Simulation summary

orthorhombic InBeN (001) surface (space group Cmce), 7.5 Å film; r²SCAN; ionization potential 4.35 eV
1T-SnSe2 (space group P-3m1), sheet, 4 layers; r2SCAN+D3(BJ); mean distance to the nearest neighbour 2.712 Å; height between the outermost atoms 21.86 Å; mean spacing of the layers 6.237 Å
wurtzite SiGe (space group P63mc), (11-20) surface, 5.9 Å film, hydrogen-capped; r²SCAN; distance between the film's outermost nuclei other than H 3.849 Å; shortest distance between two atoms other than H 2.384 Å
zinc-blende cadmium selenide (110) surface, 4.4 Å film; HSEsol; calculated smallest direct gap 2.738 eV [expt.: bulk CdSe (sphalerite, F-43m): band gap 1.7 eV (300 K, direct)]
MoWS2Se2, sheet; revPBE (remark: doubtful); electron affinity 4.01 eV
zirconium molybdate, Nb atom occupying a Mo lattice site (NbMo) in a sheet, 16.7% Nb; GGA-PBEsol; net spin moment of the cell 1 μB
trigonal InGa4AlP6 (space group P3m1), Fe atom occupying a Ga lattice site (FeGa) (site 1 of 4), 1 in 12; r²SCAN; net spin moment of the cell 4.999 μB; largest spin moment on one atom 3.560 μB
cubic LiIn (space group Pm-3m), neutral In vacancy (VIn), 32-atom cell, In-rich; SCAN (remark: doubtful: it includes the strain energy of another functional's geometry); formation energy 1.01 eV
monoclinic In4AlP2As3 (space group C2); GGA-PBEsol; hole mass (harmonic mean over directions) 0.088 m_e; shear modulus (Hill average) 31.53 GPa; Young's modulus (Hill average) 81.33 GPa; Poisson's ratio (Hill average) 0.290; Vickers hardness (empirical estimate) 4.761 GPa
TiSn4S10, Cl substituting for S (site 1 of 5) in a sheet, 5% Cl; HSE; calculated widest gap near the Fermi level 1.376 eV; calculated gap between filled and empty levels 0.000 eV
WC-type tantalum nitride, neutral Ta vacancy (VTa), 36-atom cell; GGA-PBEsol; mean outward shift of the defect site's first shell of neighbours 0.101 Å; largest shift of a host atom 0.151 Å
InGaSSe, Pb atom occupying an In lattice site (PbIn) in a sheet, 1 in 9; GGA-PBE; work function 4.48 eV
trigonal Pb3S2Se (space group P-3m1); rev-vdW-DF2; calculated band gap 0.33 eV
rhombohedral BaSr2Pt3Sb3 (space group R32); GGA-PBEsol; longitudinal speed of sound in a polycrystal 3.451 km/s; transverse speed of sound in a polycrystal 1.754 km/s; elastic Debye temperature 194.8 K
HfCoNiSi2 (space group C2/m), neutral Co-on-Hf antisite, 30-atom cell; GGA-PBEsol; density of states within about 0.4 eV of the Fermi level 0.656 states/eV per atom; spin polarisation near the Fermi level -3.34 %; net spin moment of the cell 0.588 μB; largest spin moment on one atom 0.559 μB
fluorite-type lanthanum dihydride; MACE-MPA-0 (machine-learned potential); formation energy -0.71 eV per atom [expt.: formation enthalpy -210 kJ/mol]
monoclinic YSc2InGa2N6 (space group Cm); GGA-PBEsol; mean electron effective mass 0.43 electron masses
monoclinic InGa2Al2As5 (space group Cm); LDA; mean electron effective mass 0.05 electron masses
orthorhombic HgZnSSe (space group Pmm2), P atom occupying a Se lattice site (PSe), 1 in 8; WC (remark: doubtful: it includes the strain energy of another functional's geometry); substitution energy 1.21 eV
orthorhombic WMoO6 (space group Pmn2_1), sheet, 2 layers; rev-vdW-DF2; electron affinity 7.81 eV
trigonal In3GaSe4 (space group P3m1); vdW-DF2 (remark: doubtful: the gap is so narrow that the bands may be inverted); mean electron effective mass 0.06 electron masses
nickel (001) surface, 5.2 Å film; LDA; work function 5.06 eV [expt.: work function 5.22 eV ((001) face)]
trigonal Cu2CdSnO4 (space group P312); GGA-PBEsol (remark: doubtful); density of states within about 0.4 eV of the Fermi level 0.170 states/eV per atom
cubic Ba2TiNbO6 (space group Fm-3m); MACE-MPA-0 (machine-learned potential); elastic Debye temperature 520.1 K